DFT results

With HSE06 hybrid DFT, we obtain for a (110)-oriented La4AgIn surface (space group P4/mmm, tetragonal) (thickness t = 5.5 Å) an electronic DOS in a window of about ±0.2 eV centered on the Fermi energy of 0.802 states/eV per atom. Calculations on a (101)-oriented YB2C2 surface (space group I4/mcm, tetragonal) (thickness t = 6.4 Å) with TASK yield an electronic DOS in a window of about ±0.2 eV centered on the Fermi energy of 0.283 states/eV per atom. Calculations on a (100)-oriented SrAu2P surface (space group I-4m2, tetragonal) (thickness t = 6.5 Å) with DFT (PBEsol) yield an electronic DOS in a window of about ±0.2 eV centered on the Fermi energy of 0.498 states/eV per atom. With DFT-LDA, we obtain for a sheet of VPtSe3Te (space group Pm) (1 layer) an electronic DOS in a window of about ±0.2 eV centered on the Fermi energy of 0.441 states/eV per atom, a spin polarization around the Fermi energy of 59.37 % and a largest single-site spin moment (m_max) of 0.915 μ_B. Calculations on a (110)-oriented Mg2Zr2Ti surface (space group I4/mmm, tetragonal) (thickness t = 4.3 Å) with r²SCAN+D3(BJ)-ATM yield an electronic DOS in a window of about ±0.2 eV centered on the Fermi energy of 1.167 states/eV per atom. With r2SCAN meta-GGA, we obtain for Ta2Mo5 (space group I4/mmm) an electronic DOS in a window of about ±0.2 eV centered on the Fermi energy of 0.478 states/eV per atom. With r2SCAN meta-GGA, we obtain for a (001)-oriented CuPSe surface (space group Pnma, orthorhombic) (thickness t = 5.4 Å) (remark: doubtful) an electronic DOS in a window of about ±0.2 eV centered on the Fermi energy of 0.370 states/eV per atom. Calculations on a (10-10)-oriented Mg3IrCu2 surface (space group P-3m1, trigonal) (thickness t = 3.8 Å) with r²SCAN+SOC (remark: doubtful) yield an electronic DOS in a window of about ±0.2 eV centered on the Fermi energy of 0.333 states/eV per atom. Calculations on a (010)-oriented LaRhSi2 surface (space group P2_1/m, monoclinic) (thickness t = 8.2 Å) with DFT (PBEsol) yield an electronic DOS in a window of about ±0.2 eV centered on the Fermi energy of 0.631 states/eV per atom. Calculations on RuSn4 (space group Ccce, orthorhombic) with HSE06 hybrid DFT (remark: doubtful) yield an electronic DOS in a window of about ±0.2 eV centered on the Fermi energy of 0.347 states/eV per atom. With DFT (PBEsol), we obtain for a (110)-oriented HgTl surface (space group Pm-3m, cubic) (thickness t = 13.3 Å) an electronic DOS in a window of about ±0.2 eV centered on the Fermi energy of 0.437 states/eV per atom. Calculations on a (100)-oriented CaRhIrSn2 surface (space group P4/nmm, tetragonal) (thickness t = 8.8 Å) with DFT-LDA yield an electronic DOS in a window of about ±0.2 eV centered on the Fermi energy of 0.523 states/eV per atom.